Computed values

[HSE06 hybrid DFT] monoclinic HfO₂ [P2₁/c, No. 14], Hf vacancy (VHf), charge -3, spin 1/2, about C1 symmetry, nucleus: Hf with 7 O at 2.03 to 2.28 Å, 2.05 Å from the atom with the most spin (remark: this charge is never the stable one; the isotropic part lacks core polarization): smallest-magnitude principal value of the ¹⁷⁷Hf hyperfine tensor = -18.2 MHz, ¹⁷⁷Hf A-tensor eigenvalue of intermediate magnitude = -21.8 MHz, hafnium-177 hyperfine interaction tensor eigenvalue farthest from zero = -22.7 MHz